Computed values

At the r²SCAN level, mercury zinc antimonide (Hg₂ZnSb₂) [P3m1] (-1% (0001) biaxial strain) shows a calculated bandgap of 0.00 eV.
At the r²SCAN level, La2NiAl4Ge2 [I4/mmm] (+2.4% biaxial strain in the (100) plane) shows a calculated bandgap of 0.00 eV.
According to DFT-LDA, the Pd-Al compound Pd₃Al [Pm3̄m] has a calculated bandgap of 0.00 eV.
According to HSE, Ga₇N₂As₃Sb₂ [R3m] has a calculated bandgap of 0.00 eV.
At the PBE0+SOC level, CaAuF5 [P-1] shows a calculated bandgap of 5.49 eV.
At the HSE level, HfTiGe₂O₈ [C2/m] shows a calculated bandgap of 3.14 eV.
According to HSE, the Pt-Rh-Co-Ni compound Pt₂RhCo₄Ni [P4/mmm] has a calculated bandgap of 0.00 eV.
According to HISS, CaLaSeS [P4mm] has a calculated bandgap of 0.00 eV.
At the optB88-vdW level, tin molybdenum sulfide (SnMoS₄) [Cm] shows a calculated bandgap of 0.00 eV.
According to GGA-PBEsol, TiNi6Ga [P4/mmm] (+1.8% shear strain between [100] and [001]) has a calculated bandgap of 0.00 eV.
At the GGA-PBEsol level, the Zr-Nb-Al compound ZrNbAl₆ [Amm2] shows a calculated bandgap of 0.00 eV.
At the DD-r2SCANH level, CH4N2Se [P-421m] (+1% biaxial strain in the (001) plane) shows a calculated bandgap of 6.38 eV.